Simulation summary

Calculations on WGeSi in #8 (+3% strain applied along the [010] axis) with LDA yield a DOS near E_F (about ±0.2 eV) of 0.164 states/eV per atom.